DFT results

Task: estimate the PBEsol ΔSCF on r2SCAN+rVV10 geometries result for a C atom (bonded to 2 H, C and Al; one of 2 alike) of intact adsorbed AlEt3 on clean (010) face of orthorhombic NiSi (Pnma, shortest axis b) (0.89 nm⁻² coverage) (remark: its lab check passed, but had no case like this; the thin slab distorts; the surface is metastable, as it has a lower form; at best metastable, as a reacted form is lower).
Answer: carbon 1s electron binding energy below the Fermi level after calibration against a single experimental peak 283.18 eV

Task: estimate the rev-vdW-DF2 result for the surface step Pt(CH₃)₂* + O* → Pt(CH₂)(CH₃)* + OH* on the (111) face of platinum.
Answer: breaking C-H bond distance at the TS 1.26 Å, H···O distance in the TS geometry (bond making) 1.50 Å, TS imaginary mode frequency with a frozen slab (absolute value) 847 cm^-1, net Bader charge of the adsorbate at the transition state -0.43 e and ΔE_ZPE‡ for the forward reaction -0.16 eV

Task: estimate the r2SCAN+rVV10 result for one NH3 molecule in amorphous SiO2 (at one cell's bottleneck, in a ring of 9 Si and 9 O atoms, centred 1.99 Å from the nearest atom of the undisturbed glass, closest contact H to O 2.14 Å, at the transition state) (remark: a learned potential made the glass; a lower path may be missing).
Answer: harmonic vibrational frequency of the guest's highest mode with the glass atoms frozen 3590 cm^-1, ω_harm of the guest (2nd highest mode, fixed host) 3540 cm^-1, 3rd highest harmonic vibrational wavenumber of the guest in the rigid glass 3440 cm^-1, rigid-host harmonic frequency ω of guest mode 4 (in descending order of frequency) 1640 cm^-1, rigid-host harmonic frequency ω of guest mode 5 (in descending order of frequency) 1620 cm^-1 and rigid-host harmonic frequency ω of guest mode 6 (in descending order of frequency) 1220 cm^-1

Q: What does HSE06 (relaxed in HSE06) give for interstitial O in amorphous In-Zn oxide (In:Zn = 1:3) (mean over sites, Fermi level at the conduction band minimum, against ½O2) (remark: a learned potential made the glass; not checked against measurements, and a related check on crystals missed)?
A: The defect formation energy, q = 0 is 0.82 eV, the defect formation energy, q = -1 is 0.71 eV and the defect formation energy, q = -2 is -0.28 eV.

Task: estimate the r2SCAN+rVV10 result for the ligand transfer F* + Zn(C2H5)2 → C2H5* + ZnF(C2H5), which hands C2H5 to a top Ga atom (originally bonded to 3 F and 2 O) on fluorinated β-Ga₂O₃(010), θ(F) = 11.6 nm⁻² (cell area 1.37 nm²) (remark: not checked against measurements; its electronic state is in doubt; the surface is metastable, as it has a lower form).
Answer: ΔE_ads before reaction (negative if bound) -0.91 eV

Task: estimate the r2SCAN with HSE06 band edges result for magnesium in an interstitial position in wurtzite zinc oxide (chemical potentials referenced to the elemental phases) (remark: a lower state may be missing; not checked against measurements).
Answer: E_form (EF at midgap) -1.91 eV and thermodynamically stable charge state at EF = E_VBM + Eg/2 2 e

Task: estimate the ωB97M-V//ωB97X-D3(BJ) result for gaseous CrOF3⁺ (cation of: trifluorooxochromium).
Answer: 2S+1 (ground state) 1

Q: What does LAK ΔSCF on r2SCAN geometries give for an In atom (neighbours O at 2.12, 2.16, 2.18, 2.19, 2.22 and 2.26 Å; nearest metal In at 2.98 Å) in a-InZnO (In:Zn = 5:1) (pristine structure from quench run 1) (remark: not checked against measurements; a learned potential made the glass)?
A: The In 3d chemical shift in binding energy, referenced to the average of all In sites in the defect-free film is 0.02 eV.